Simulation summary

beta-silicon nitride (P6₃/m), B–C defect pair (B_Si–C_Si), total magnetic moment 2 μB for q = +1 and 1 μB for q = 0, metastable configuration at q = 0 by HISS (remark: this method missed its lab check) → (+/0) donor level above the valence band 1.30 eV, (+/0) donor level below the conduction band 5.33 eV
Sc-doped monoclinic Hf₀.₅Zr₀.₅O₂ (P21/c) with Sc on 12.5% of cation sites and charge-compensating vacancies on 3.12% of O sites, +2% biaxial strain relative to the polar phase's (111) plane, lowest-energy orientation for this phase, one Hf₁₄Zr₁₄Sc₄O₆₂ SQS cell by r²SCAN+rVV10 (remark: not checked against measurements; the polar phase is strongly distorted) → energy relative to the polar orthorhombic Pca2_1 film 9.1 meV per formula unit
MoO₂Br₂ + Ga(CH₃)₃ → MoO₂(CH₃)Br + Ga(CH₃)₂Br (gas-phase ligand exchange) by ωB97X-D3(BJ) → Δ_rS(298 K, 1 bar) 9.7 J/(mol K), ΔZPVE from reactants to products 1.3 kJ/mol
RhSi (Pnma), Ge migration by the vacancy mechanism, on Si's site, paired with a vacancy of Si, axes b < a < c, rich limits set by the pure elements or spontaneous vacancies, ignoring other compounds by optB86b-vdW on r²SCAN geometries (remark: the same calculation in r2SCAN missed its lab check; diffusion in real samples may be far faster) → diffusion activation energy at the equilibrium vacancy concentration under Rh-rich conditions 2.43 eV, diffusion activation energy at the equilibrium vacancy concentration under Si-rich conditions 4.00 eV